crystal; space group; case; method; remark; result; measured
AuBiH4; Cmmm; at 4.5 GPa; PBE+D3(BJ); doubtful: the k-mesh, or the interpolation on it, may be too coarse; average DOS within approximately ±0.2 eV of the Fermi level 0.210 states/eV per atom; -
ordered AlAs0.5P0.5; No. 160; +1.5% biaxial strain in the (11-20) plane; PBEsol; -; computed band gap 1.08 eV; -
GeNbSi3W; No. 8; -; r²SCAN; -; formation energy -0.29 eV atom⁻¹; -
w-aluminium nitride; -; at 5 GPa; PBEsol; -; "lattice parameter along the a axis 3.092 angstrom; c 4.944 angstrom; density 3.325 g/cc; nearest-neighbor distance averaged over all atoms 1.878 angstrom; shortest bond length from N to its first coordination sphere 1.878 angstrom; longest N bond length in the first coordination shell 1.890 angstrom"; "AlN (P63mc) at ambient pressure: density 3.28 g/cm³ (substrate ceramic); AlN (wurtzite, P63mc) at ambient pressure: a = 3.11, c = 4.98 Å (298 K, ultrafine powder, X-ray diffraction)"
ordered InSe0.5S0.5; No. 31; +1.6% biaxial strain in the (001) plane, other dimensions held; MACE-MPA-0 (machine-learned potential); -; "strain energy 1.918 meV/atom; average in-plane normal stress (+ tensile, − compressive) 0.676 GPa"; -
NaSe2Y; No. 166; -; PBE; -; "density 4.303 g/cc; nearest-neighbor distance averaged over all atoms 2.924 angstrom; lattice parameter along the a axis 4.143 angstrom; c 21.01 angstrom; average of the 6 shortest interatomic distances from the Y site 2.881 angstrom"; a = 4.118, c = 20.82 Å (NaFeO2 type)
ordered In2S1.5Se1.5; No. 155; -3.6% biaxial strain in the (10-10) plane; PBE; -; "c 17.73 angstrom; density 5.465 g/cc; nearest-neighbor distance averaged over all atoms 2.615 angstrom; shortest bond length from Se to its first coordination sphere 2.636 angstrom; longest Se bond length in the first coordination shell 2.906 angstrom; strain perpendicular to the (10-10) plane 4.388 %"; -
CuAlTi2O6; R3; -2.25% biaxial strain in the (0001) plane, other dimensions held; AM05+U; -; computed Eg (direct) 2.125 eV; -
PtCuSn2; P-3m1; -; r²SCAN; -; "average DOS within approximately ±0.2 eV of the Fermi level 0.362 states/eV per atom; average Fermi velocity 9.403 10⁵ m/s"; -
N2ScY; No. 156; at 3 GPa; PBE; -; atomic volume 15.3 Å3/atom; -
ordered Sn0.5Si0.5O2; No. 5; -; PBE; -; formation energy -2.04 eV atom⁻¹; -
α-quartz GeO2; P3221; +1.5% uniaxial strain along [1-100], other dimensions held; HSE06@PBE; -; computed band gap 5.26 eV; unstrained GeO2 (hexagonal, quartz type, P3121): band gap 6.6 eV